DFT results

r²SCAN+U gives TlPbCuGeO4 (space group P21/c) a calculated density of 6.91 g cm⁻³ and a formation energy with respect to competing phases of 47 meV per atom.
r²SCAN+rVV10 gives Sc3Se4 (space group C2/m) a calculated density of 4.74 g cm⁻³, a formation energy with respect to competing phases of -11 meV per atom, a cohesion energy of 5.33 eV per atom and a DOS at E_F of 0.33 per eV per atom.